LDA+U run on GeO2 (P63/mmc) (remark: doubtful) finished: hole mass (harmonic mean over directions) = 2.041 m_e
rVV10 run on monoclinic C6F6 (P21/c) finished: hole mass (harmonic mean over directions) = 3.838 m_e